[PBEsol on HSE06 geometries] corundum (alumina), point defect N_i, charge +1, spin 1, about C1 symmetry, nucleus: Al with 6 O at 1.79 to 1.99 Å, 2.4 Å from the atom with the most spin (remark: a lower, rearranged state exists; the ground state is unsure): ²⁷Al C_Q = 5.34 MHz, Voronoi spin population of the atom = 0.010 electrons
[PBEsol on HSE06 geometries] w-aluminum nitride, point defect H_i, charge 0, spin 1/2, about C3v symmetry, nucleus: Al with 4 N at 1.89 Å, 3.8 Å from the atom with the most spin, mean of 3 alike (remark: this charge is never the stable one): ²⁷Al C_Q = 1.53 MHz, Voronoi spin population of the atom = 0.004 electrons